tetragonal strontium palladium copper arsenide (Sr2Pd4CuAs3) (P-4m2) | r²SCAN | reflectivity (450 nm): 44 % | reflectivity (550 nm): 48 % | reflectivity (633 nm): 49 % | reflectivity (650 nm): 48 %
Mn23C6 (Fm-3m) | r²SCAN | reflectivity (450 nm): 54 % | reflectivity (550 nm): 55 % | reflectivity (633 nm): 56 % | reflectivity (650 nm): 56 %
CaNi2Si3 (Cmcm) | r²SCAN | reflectivity (450 nm): 48 % | reflectivity (550 nm): 54 % | reflectivity (633 nm): 56 % | reflectivity (650 nm): 56 %
K3Na4Hg4 (Immm) | r²SCAN | reflectivity (450 nm): 81 % | reflectivity (550 nm): 78 % | reflectivity (633 nm): 74 % | reflectivity (650 nm): 74 %
orthorhombic nickel copper germanide (Ni5CuGe2) (Pbam) | r²SCAN | reflectivity (450 nm): 54 % | reflectivity (550 nm): 61 % | reflectivity (633 nm): 67 % | reflectivity (650 nm): 68 %
hexagonal niobium palladium arsenide (Nb9PdAs7) (P-6) | r²SCAN | reflectivity (450 nm): 47 % | reflectivity (550 nm): 49 % | reflectivity (633 nm): 53 % | reflectivity (650 nm): 54 %
TiMo2C2 (C2/c) | r²SCAN | reflectivity (450 nm): 51 % | reflectivity (550 nm): 54 % | reflectivity (633 nm): 55 % | reflectivity (650 nm): 56 %
orthorhombic Ti4Ir3Zn intermetallic (Fmmm) | r²SCAN | reflectivity (450 nm): 47 % | reflectivity (550 nm): 53 % | reflectivity (633 nm): 56 % | reflectivity (650 nm): 56 %
monoclinic Sr4Au2In5 intermetallic (P2/m) | r²SCAN | reflectivity (450 nm): 47 % | reflectivity (550 nm): 61 % | reflectivity (633 nm): 67 % | reflectivity (650 nm): 68 %
Mn4GaAlC2 (P-6m2) | r²SCAN | reflectivity (450 nm): 46 % | reflectivity (550 nm): 57 % | reflectivity (633 nm): 53 % | reflectivity (650 nm): 52 %
tetragonal MoFe2Ni intermetallic (P4/mmm) | r²SCAN | reflectivity (450 nm): 68 % | reflectivity (550 nm): 65 % | reflectivity (633 nm): 66 % | reflectivity (650 nm): 65 %
CaMg3Ga2 (C2/m) | r²SCAN | reflectivity (450 nm): 63 % | reflectivity (550 nm): 61 % | reflectivity (633 nm): 63 % | reflectivity (650 nm): 63 %